Calculated properties

Cs3PO4 (P21/m) was studied in r2SCAN, where its magnetic moment equals 0.00 Bohr magnetons per atom.
SrCa2H4Te (P4mm, tetragonal) was studied in HSE06, where its calculated smallest direct gap equals 2.34 eV.